one O atom on free-standing monolayer h-BN with a four-atom hole (one N and its three neighbours) whose 6 rim atoms are replaced by O / r2SCAN+rVV10 (remark: the top is that of leaving the landing site, not of the opening itself; assumes that the spin changes freely; changing places with one of the sheet's atoms may be far easier) / zero-point correction to the barrier to pass through the sheet from where it lands: -0.10 eV